DFT results

compound; system; theory; remark; impurity segregation energy at its preferred segregation site, relative to its preferred site in bulk tungsten (negative if bound) [eV]
Al at the Σ3 (111)[1-10] symmetric tilt grain boundary in bcc W; 1.44 solute atoms per nm²; RPBE; the same calculation in r2SCAN missed its lab check; -0.33